| Crystal | System | Theory | Remark | Result |
|---|---|---|---|---|
| m-HfO2 (001) slab in vacuum (P21/c, 6 cation layers) | at -3% biaxial strain, bare | r2SCAN+rVV10 | not checked against measurements | surface energy (mean of both faces, relative to the equally strained crystal) 1.87 J/m2; energy relative to the bulk monoclinic (P21/c) phase without strain 573.3 meV per cation; energy of the equally strained crystal that it was cut from relative to the bulk monoclinic (P21/c) phase without strain 90.9 meV per cation; magnitude of the difference between its faces' vacuum levels 0.00 eV |
| m-ZrO2 (-111) slab in vacuum (P21/c, 8 cation layers) | with 4 H2O taken up on each face per 44 Å² cell | PBEsol on r2SCAN+rVV10 geometries | the same calculation in r2SCAN+rVV10 missed its lab check | surface energy (mean of both faces, relative to the crystal and free H2O at 0 K) -0.50 J/m2; energy change from the bare film (per H2O taken up, negative if favorable) -1.095 eV |